Computed values

crystal & case & functional & remark & result \\
\hline
Ga on W's site in amorphous W2N & mean over sites & RPBE on r²SCAN geometries & not checked against measurements; a learned potential made the glass; some hops end in hardly any well; only 1 site gave a value; sites were chosen for an easy hop of the host's atom & migration barrier into a neighboring W vacancy 2.02 eV; activation energy of the vacancy hop relative to that of W itself (difference in barriers minus vacancy binding) -0.88 eV \\
Ru on W's site in amorphous WN & mean over sites & r2SCAN meta-GGA & not checked against measurements; a learned potential made the glass; sites were chosen for an easy hop of the host's atom & migration barrier into a neighboring W vacancy 0.72 eV \\
amorphous W$_{36}$Si$_{14}$N$_{50}$ with one W atom replaced by Si & mean over sites & RPBE on r²SCAN geometries & not checked against measurements; a learned potential made the glass; some hops end in hardly any well; the glass settled further at some sites; sites were chosen for an easy hop of the host's atom & migration barrier into a neighboring W vacancy 0.94 eV \\
amorphous W$_{2}$C with one W atom replaced by Cu & mean over sites & r2SCAN meta-GGA & not checked against measurements; a learned potential made the glass; some hops end in hardly any well; sites were chosen for an easy hop of the host's atom & migration barrier into a neighboring W vacancy 0.27 eV \\
amorphous Ru$_{46}$W$_{28}$N$_{26}$ with one W atom replaced by Ru & mean over sites & PBEsol on r²SCAN geometries & not checked against measurements; a learned potential made the glass; some hops end in hardly any well; only 2 sites gave a value; sites were chosen for an easy hop of the host's atom & migration barrier into a neighboring W vacancy 1.27 eV; activation energy of the vacancy hop relative to that of W itself (difference in barriers minus vacancy binding) -0.12 eV \\
amorphous W$_{50}$Si$_{20}$N$_{30}$ with one W atom replaced by Rh & mean over sites & PBEsol on r²SCAN geometries & not checked against measurements; a learned potential made the glass; other atoms move most in some hops; some hops don't start from their lowest state; sites were chosen for an easy hop of the host's atom & migration barrier into a neighboring W vacancy 0.60 eV \\
Al on W's site in amorphous WSi2 & mean over sites & PBEsol on r²SCAN geometries & not checked against measurements; a learned potential made the glass; sites were chosen for an easy hop of the host's atom & migration barrier into a neighboring W vacancy 0.67 eV \\
amorphous Ru$_{46}$W$_{28}$N$_{26}$ with one W atom replaced by Cu & mean over sites & r2SCAN meta-GGA & not checked against measurements; a learned potential made the glass; some hops end in hardly any well; only 2 sites gave a value; sites were chosen for an easy hop of the host's atom & migration barrier into a neighboring W vacancy 0.50 eV; activation energy of the vacancy hop relative to that of W itself (difference in barriers minus vacancy binding) -0.57 eV \\
amorphous W$_{2}$N with one W atom replaced by P & mean over sites & r2SCAN meta-GGA & not checked against measurements; a learned potential made the glass; some hops end in hardly any well; only 2 sites gave a value; sites were chosen for an easy hop of the host's atom & migration barrier into a neighboring W vacancy 1.53 eV \\